Calculated properties

crystal & system & method & remark & result \\
\hline
thermal ALD of Al$_3$Ta on Al-terminated Al$_3$Ta(110) using TaBr$_5$ and then Al(C$_2$H$_5$)$_3$ & doses: 10 Pa for 2 s then 100 Pa for 10 s, with 5 s purges & a mean-field microkinetic model on RPBE//rev-vdW-DF2 (worse than guessing on published processes) & this model missed its lab check; saturation is unsure, as dense layers rebuild the surface; growth, off the film's composition; the amount may depend on the film's assumed reach; the co-reactant alone keeps depositing its own metal & net Al GPC at 300 °C 0.31 atoms/nm²; net Ta GPC at 300 °C 0.98 atoms/nm²; net Al GPC at 400 °C 1.8 atoms/nm²; net Ta GPC at 400 °C 3.5 atoms/nm² \\
thermal ALD of RhAl on Al/Rh-terminated RhAl(110) from [RhCl(CO)2]2, then Al(N(CH3)2)3, then H2 & doses: 10 Pa for 2 s then 100 Pa for 10 s then 100 Pa for 10 s, with 5 s purges & a mean-field microkinetic model on RPBE//rev-vdW-DF2 (worse than guessing on published processes) & this model missed its lab check; growth from the precursor alone may be false; the model has no sink for the precursor's carbon, so any that stays limits growth; unlimited, CVD-like growth from an endless supply of gas, off the film's composition & net Al GPC at 300 °C 0.00 atoms/nm²; net Rh GPC at 300 °C 15 atoms/nm²; net Al GPC at 400 °C 31 atoms/nm²; net Rh GPC at 400 °C 120 atoms/nm² \\